Calculated properties

Formula & Symmetry & Method & Result \\
\hline
monoclinic LuB$_3$O$_6$ & #9 & DFT-HSE06 & calculated minimum direct band gap 7.51 eV \\
orthorhombic BaZnClF$_3$ & #36 & HSE06, on the structure from r2SCAN, of the electrons alone, at long wavelengths & Δn (HSE06) 0.059; HSE06 refractive index 1.620 \\
chalcopyrite silver aluminum selenide & - & DFT-r2SCAN & ΔE$_f$ -0.74 eV per atom \\
monoclinic GeIr$_2$S$_3$ & #4 & r2SCAN+rVV10 & shear modulus 117 GPa; elastic modulus (E) 290 GPa \\